DFT results

FeNi$_{3}$Al$_{4}$ (P4/mmm, no. 123), +2.4% biaxial strain parallel to (100), zero out-of-plane strain / PET-OMAD-S (machine-learned potential) / energy relative to the unstrained cell: 13.56 meV/atom / mean in-plane stress, positive in tension: 7.357 GPa